Bismuth substituting for platinum in CoPt3 (Pm-3m, cubic) (1 in 24) was studied in MACE-MPA-0 (machine-learned potential), where its substitution energy E_sub equals 0.91 eV.

Within HSE06, zinc substituting for cobalt in ZrTaCoSi2 (I-4m2, tetragonal) (1 in 5) (remark: doubtful: it includes the strain energy of another functional's geometry) is found to have a substitution energy E_sub of 0.79 eV.

Within PBEsol, indium substituting for cadmium (next to 3 S and 1 Te) in MgCd2STe2 (P3m1, trigonal) (1 in 8) is found to have a substitution energy E_sub of 0.59 eV.

Within r2SCAN, nickel substituting for copper in SrCu2O3 (Cmmm, orthorhombic) (1 in 12) (remark: doubtful) is found to have a substitution energy E_sub of -0.77 eV.

Within r2SCAN, lead substituting for gallium (next to 1 As, 2 P and 1 Sb) in Ga3PAsSb (Pmn21, orthorhombic) (1 in 12) (remark: doubtful) is found to have a substitution energy E_sub of 1.64 eV.

Within PBEsol, ruthenium substituting for silicon in C40 CrSi2 (P6222, hexagonal) (1 in 18) is found to have a substitution energy E_sub of 2.23 eV.

Within r2SCAN, Ta substituting for Nb (site 1 of 2) in TiNb3Mo4 (Pmmm) (1 in 12) is found to have a substitution energy E_sub of -0.10 eV.

Tellurium substituting for sulfur (next to 2 Hf) in Sr2HfS4 (Pbam, orthorhombic) (1 in 16) was studied in PBEsol, where its substitution energy E_sub equals 1.19 eV.

Within optPBE-vdW, barium substituting for lanthanum in LaCu4In (F-43m, cubic) (1 in 4) is found to have a substitution energy E_sub of 1.35 eV.

Rhenium substituting for copper in wurtzite-stannite MgCu2SiS4 (1 in 8) was studied in optB86b-vdW (remark: doubtful: it includes the strain energy of another functional's geometry), where its substitution energy E_sub equals 4.72 eV.

Within BEEF-vdW, S substituting for As (site 4 of 4) in GaAl4PAs4 (P1) (1 in 12) (remark: doubtful: it includes the strain energy of another functional's geometry) is found to have a substitution energy E_sub of 0.25 eV.

Gallium substituting for mercury in AgHg2AlSe4 (I-42m, tetragonal) (1 in 8) was studied in r²SCAN+SOC (remark: doubtful: it includes the strain energy of another functional's geometry), where its substitution energy E_sub equals -0.10 eV.

Within PET-OMat-S (machine-learned potential), cobalt substituting for gallium in Ga2S3 (I41md, tetragonal) (1 in 16) is found to have a substitution energy E_sub of 2.04 eV.

Zn substituting for Ge in beta-Ge3N4 (P63/m) (1 in 18) was studied in HSE06 (remark: doubtful: it includes the strain energy of another functional's geometry), where its substitution energy E_sub equals 4.18 eV.

Phosphorus substituting for selenium (next to 4 Zn) in CdZn3Se4 (P-4m2, tetragonal) (1 in 16) was studied in PBEsol, where its substitution energy E_sub equals 1.83 eV.

Erbium substituting for niobium in palmierite-type Ba3Nb2O8 (1 in 4) was studied in PBEsol, where its substitution energy E_sub equals 4.97 eV.

Cadmium substituting for gallium (site 2 of 2) in In2Ga3AlAs6 (P-4m2, tetragonal) (1 in 6) was studied in SCAN+rVV10 (remark: doubtful: it includes the strain energy of another functional's geometry), where its substitution energy E_sub equals 1.04 eV.

Mercury substituting for zinc (site 3 of 3) in SrCa2Zn9 (C2/m, monoclinic) (1 in 27) was studied in SG4 (remark: doubtful: it includes the strain energy of another functional's geometry), where its substitution energy E_sub equals -0.26 eV.

Within PBEsol, platinum substituting for iridium in Mg3Ir3ZnGa2 (P-62m, hexagonal) (1 in 9) is found to have a substitution energy E_sub of -0.60 eV.

Within PBEsol, zinc substituting for indium in Hf4In2BN (P-3m1, trigonal) (1 in 8) is found to have a substitution energy E_sub of 0.73 eV.

Within PBEsol, Al substituting for Pt in YPt2B (P3212) (1 in 18) (remark: doubtful) is found to have a substitution energy E_sub of 2.14 eV.

Gallium substituting for tin (site 3 of 6) in Sn6Ge3Si5 (Cm, monoclinic) (1 in 18) was studied in r²SCAN+D3(BJ)-ATM, where its substitution energy E_sub equals -0.35 eV.

Chlorine substituting for oxygen in anti-Ruddlesden–Popper Ca4Bi2O (1 in 5) was studied in HSE06 (remark: doubtful: it includes the strain energy of another functional's geometry), where its substitution energy E_sub equals 3.48 eV.

Molybdenum substituting for vanadium in TaVO5 (Pnma, orthorhombic) (1 in 4) was studied in PBEsol (remark: doubtful), where its substitution energy E_sub equals 1.92 eV.